- FeB-type ZrGe, (1 1 0) surface plane, 6.8 Å thick film: r²SCAN+D3(BJ) electronic density of states near the Fermi level (within about 0.2 eV) 0.597 states/eV per atom
- InCoIrHf in Imm2, orthorhombic: HISS calculated band gap Eg 0.00 eV